Computed values

two hydrogen atoms substituting for one oxygen atom in a low-density amorphous InGaZnO₄ model (4.75 g/cm³), mean of the values at the individual sites / DD-PBE0 (remark: a learned potential made the glass; not checked against measurements) / reaction energy per H of filling the vacancy from H2 gas (negative if favourable) (charge 0 when empty and 0 when filled, Fermi level at the conduction band minimum) 0.07 eV / reaction energy per H of filling the vacancy from H2 gas (negative if favourable) (charge +2 when empty and 0 when filled, Fermi level at the conduction band minimum) -0.96 eV
aqueous [GeCl6]²⁻, octahedral, singlet / ωB97M-V/SMD//B3LYP-D4 with no outer waters / Wiberg bond order from Ge to Cl 0.61
P21/c ZrO₂ with 3.12% of the cations replaced by Sr, charge-balanced by O vacancies at 1.56% site concentration, epitaxial constraint: polar phase (001), biaxial strain +1%, orientation of lowest energy for this phase, 1 SQS, Zr₃₁SrO₆₃ / PBEsol (remark: not checked against measurements) / energy relative to the polar Pca21 film -39.7 meV per formula unit
wurtzite GaN with B on 4.17% of the cation sites, (0001) film at -2% biaxial strain, one quasi-random Ga46B2N48 cell / PBEsol (remark: not checked against measurements) / longitudinal sound speed along c at open circuit 8.34 km/s
(101)-oriented α-cristobalite SiO₂ with a single-silanol surface concentration of 4.9 × 10¹⁴ cm⁻², C atom (in a molecule with no bond to the surface; bonded to 2 O and C) of intact adsorbed EtCOOH, adsorbed at a surface density of 0.61 × 10¹⁴ per cm² / PBEsol ΔSCF on r²SCAN+rVV10 geometries (remark: not checked against measurements) / core-level C 1s binding-energy shift (relative to C bonded to 2 O and C in gaseous EtCOOH) -0.15 eV
CH₃C(O)CC(CH₂)O* + O* → CH₃C(O)CC(CH)O* + OH* step on the (211) surface of Ir / RPBE//rev-vdW-DF2 / activation barrier from the separately adsorbed reactants 1.68 eV
a-Al₂O₃ with a surface OH coverage of 7.2 per nm², reaction SiH2Cl2 → SiH2Cl* + Cl*, 1.11 nm² of surface per supercell / ωB97M-V//r²SCAN+rVV10 (remark: r2SCAN+rVV10 missed its lab check on barriers; includes a surface proton's move; one patch of a glass that a learned potential made; other bonds change too; the slab has a lower form) / activation barrier (from the adsorbed state) 0.48 eV
a-HfO₂ with a surface OH coverage of 6.7 per nm², reaction O-H* + MoCl5 → O-MoCl4* + HCl at a full inhibitor layer of butanethiol (bound by BuSH + OH* → C4H9S* + H2O; 3.3 per nm²), in-plane cell area 1.19 nm², pressure of the gas 10 Pa / transition-state theory on HSE06-D3(BJ)//r²SCAN+rVV10 (remark: not checked against measurements; from a constrained structure, not a true saddle; one patch of a glass that a learned potential made; the products lie above the transition state; with estimated vibrations) / log10 of the net rate per site in s⁻¹, ignoring competing reactions (250 °C) -1.8 / log10 of the net rate per site in s⁻¹, ignoring competing reactions (400 °C) -0.9 / log10 of the net rate per site in s⁻¹, ignoring competing reactions (550 °C) -1.1